Calculated properties

MgGa5O8 [F-43m] by MACE-MPA-0 (machine-learned potential) => bulk elastic modulus 141 GPa
cubic B₄As₃P [P4̄3m, #215] by GFN1-xTB (tight binding) => bulk elastic modulus 156 GPa
monoclinic Fe₂Co₃Pt₄ [C2/m, #12] by PET-OMat-S (machine-learned potential) => bulk elastic modulus 178 GPa
rhombohedral Pt₂NiAl₃ [R3m, #160] by PET-OMat-S (machine-learned potential) => bulk elastic modulus 132 GPa
tetragonal CsCdAs [P4/nmm, #129] by r2SCAN => bulk elastic modulus 22 GPa
monoclinic Zn₃Al₃As₂PS₃ [Cm, #8] by PET-OMat-S (machine-learned potential) => bulk elastic modulus 67 GPa
tetragonal Ti₃Au₄ [I4/mmm, #139] by PBEsol => bulk elastic modulus 169 GPa
TaPtAl [F-43m] by PBEsol => bulk elastic modulus 189 GPa
tetragonal Pd₃PtZn₂ [P4/mmm, #123] by PET-OMat-S (machine-learned potential) => bulk elastic modulus 160 GPa
monoclinic NbWMo₂C₂ [P2₁, #4] by SevenNet-l3i5 (machine-learned potential) => bulk elastic modulus 246 GPa
cubic ScZrPtPd [F4̄3m, #216] by PBEsol => bulk elastic modulus 154 GPa
monoclinic HgIn₂PbI₄ [C2/m, #12] by PET-OMat-S+D3(BJ) (machine-learned potential) => bulk elastic modulus 16 GPa
monoclinic NbVO₅ [P2₁/m, #11] by MACE-MPA-0 (machine-learned potential) => bulk elastic modulus 87 GPa
Hf3ZrRu4Co16 [P-43m] by PET-OMat-S (machine-learned potential) => bulk elastic modulus 193 GPa
tetragonal ordered Hf₀.₅Zr₀.₅IrSb [P4̄2m, #111] by r2SCAN => bulk elastic modulus 152 GPa
trigonal Zn₆Se₅Te [P31m, #157] by PBEsol => bulk elastic modulus 63 GPa
orthorhombic LaYNiCu [Amm2, #38] by PBEsol => bulk elastic modulus 65 GPa
TiMoGe [Pnma] by PET-OMat-S (machine-learned potential) => bulk elastic modulus 171 GPa
Ba2Cu6P3 [P-62m] by PBEsol => bulk elastic modulus 48 GPa
cubic Pd₂AgSn [Fm3̄m, #225] by PBEsol => bulk elastic modulus 156 GPa
monoclinic HfTiNbTe₆ [Cm, #8] by rVV10 => bulk elastic modulus 30 GPa
cubic CaY₆Se₈ [Fm3̄m, #225] by HSE06 => bulk elastic modulus 71 GPa
rhombohedral scandium(III) telluride [R3̄c, #167] by SevenNet-l3i5+D3(BJ) (machine-learned potential) => bulk elastic modulus 49 GPa
monoclinic ZrSnGe₂Si₄O₁₆ [Cm, #8] by MACE-MPA-0 (machine-learned potential) => bulk elastic modulus 229 GPa
monoclinic ordered Hf₁.₅Zr₀.₅O [C2/m, #12] by MACE-MPA-0 (machine-learned potential) => bulk elastic modulus 199 GPa
monoclinic PbSnSTe [P2₁/m, #11] by PET-OMAD-S (machine-learned potential) => bulk elastic modulus 46 GPa
monoclinic ordered CaMg₀.₅Hg₁.₅O₃ [C2/m, #12] by PBEsol => bulk elastic modulus 82 GPa
monoclinic ordered HfNiSi₁.₂₅Ge₀.₇₅ [Cm, #8] by PBEsol => bulk elastic modulus 162 GPa
hexagonal La₂Cu₆P₃ [P6̄2m, #189] by PET-OMat-S (machine-learned potential) => bulk elastic modulus 104 GPa
monoclinic AlIn₄GaP₄As₂ [Cm, #8] by MACE-MPA-0 (machine-learned potential) => bulk elastic modulus 67 GPa
orthorhombic silicon monotelluride [Cmc2₁, #36] by rVV10 => bulk elastic modulus 30 GPa
rhombohedral Cu₃TaSSe₃ [R3m, #160] by PET-OMat-S+D3(BJ) (machine-learned potential) => bulk elastic modulus 43 GPa